Simulation summary

| Compound | Case | Theory | Remark | Result |
|---|---|---|---|---|
| reaction Ni(CH2CHCH2)(Cp)* + H* → Ni(Cp)* + CH3CHCH2* on Ni(111) | - | harmonic transition-state theory on rev-vdW-DF2 | this method missed its lab check on barriers; the path may rise further; a much lower path may exist; only an estimate, as no saddle converged | log10 of the forward rate constant in site⁻¹ s⁻¹ at 200 °C and unit coverages -0.4; log10 of the forward rate constant in site⁻¹ s⁻¹ at 300 °C and unit coverages 1.8; log10 of the forward rate constant in site⁻¹ s⁻¹ at 400 °C and unit coverages 3.4; log10 kb (s⁻¹ per site, unit coverages) at 300 °C -8.3 |
| a-Al2SiO5 | one Ar atom, TS at one cell's bottleneck, 3 Al/3 Si/6 O ring, center 1.62 Å from nearest undisplaced glass atom, min. contact Ar–O 2.43 Å | r2SCAN+rVV10 | a learned potential made the glass; bonds of the glass change | guest harm. vib. freq. (highest, glass fixed) 320 cm^-1; 2nd highest harmonic frequency from the guest-only partial Hessian 260 cm^-1 |
| gas-phase dissociation MnCpF⁺ → MnCp⁺ + F | - | ωB97M-V//ωB97X-D3(BJ) | not checked against measurements | ΔE of dissociation at 0 K 3.96 eV |
| Sb_Sn in free-standing monolayer SnO | - | r2SCAN+rVV10 + SOC | such values missed their lab check | (-1/-2) double acceptor level above the valence band 3.13 eV; (-1/-2) double acceptor level below the conduction band 0.27 eV; absolute (-1/-2) transition level (vacuum level = 0) -2.73 eV; (+1/-1) transition level above the valence band 2.24 eV; (+1/-1) transition level below the conduction band 1.17 eV; absolute (+1/-1) transition level (vacuum level = 0) -3.62 eV |